HSE06 hybrid DFT run on monoclinic AuGeAs2 in C2/m, No. 12 finished: calculated bandgap = 0.00 eV
vdW-DF run on In8SnPb in C2/m, -2.4% biaxial strain in the (010) plane finished: calculated bandgap = 0.00 eV
r2SCAN meta-GGA run on zinc-blende AlAs in F-43m, +0.75% biaxial strain in the (001) plane finished: calculated bandgap = 1.72 eV [measured: unstrained AlAs (F-43m): band gap 2.16 eV (approximate)]
HSE06 hybrid DFT run on monoclinic La4YSi2O12 in Cm, No. 8 finished: calculated bandgap = 0.00 eV